- Hf3CoCu3Si2 (No. 189): r2SCAN+rVV10 volume 15 Å^3/atom
- Au2Zr5N4 (P63/mmc): r2SCAN meta-GGA volume 14 Å^3/atom